DFT results

We ran DFT-r2SCAN on beryllium dibromide (Ibam) and found that its Frohlich binding (hole) is 137 meV and its Frohlich binding (electron) is 56 meV.
We ran DFT-r2SCAN on BiMg2InO6 (R3) and found that its Frohlich binding (hole) is 246 meV and its Frohlich binding (electron) is 77 meV.
When SrCaZnAs2 (Cmc21) is calculated with DFT-r2SCAN, the Frohlich binding (hole) is 20 meV and the Frohlich binding (electron) is 18 meV.
When ordered ZnTe0.25Se0.75 (P-43m) is calculated with DFT-r2SCAN, the Frohlich binding (hole) is 22 meV and the Frohlich binding (electron) is 10 meV.
We ran DFT-r2SCAN on ordered GaSb0.125As0.875 (F-43m) and found that its Frohlich binding (hole) is 4 meV and its Frohlich binding (electron) is 2 meV.
When massicot (lead monoxide) is calculated with DFT-r2SCAN, the Frohlich binding (hole) is 268 meV and the Frohlich binding (electron) is 58 meV.
When copper zinc silicon selenide (Pmn2_1) is calculated with DFT-r2SCAN, the Frohlich binding (hole) is 14 meV and the Frohlich binding (electron) is 6 meV.
We ran DFT-r2SCAN on chalcopyrite magnesium silicon diphosphide (I-42d) and found that its Frohlich binding (hole) is 18 meV and its Frohlich binding (electron) is 16 meV.
When ruthenium ditelluride (Pa-3) is calculated with DFT-r2SCAN, the Frohlich binding (hole) is 10 meV and the Frohlich binding (electron) is 5 meV.
When Ba4Zr3TiO12 (I4mm) is calculated with DFT-r2SCAN, the Frohlich binding (hole) is 299 meV and the Frohlich binding (electron) is 195 meV.
We ran DFT-r2SCAN on hexagonal gallium(II) telluride (P6_3/mmc) and found that its Frohlich binding (hole) is 7 meV and its Frohlich binding (electron) is 6 meV.
We ran DFT-r2SCAN on InPSe3S (P1) and found that its Frohlich binding (hole) is 27 meV and its Frohlich binding (electron) is 30 meV.
We ran DFT-r2SCAN on ordered Ga0.5Al0.5N (Pmc2_1) and found that its Frohlich binding (hole) is 165 meV and its Frohlich binding (electron) is 59 meV.
When TcP3 (Pnma) is calculated with DFT-r2SCAN, the Frohlich binding (hole) is 16 meV and the Frohlich binding (electron) is 15 meV.
When MgAl2GeN4 (I-42m) is calculated with DFT-r2SCAN, the Frohlich binding (hole) is 198 meV and the Frohlich binding (electron) is 71 meV.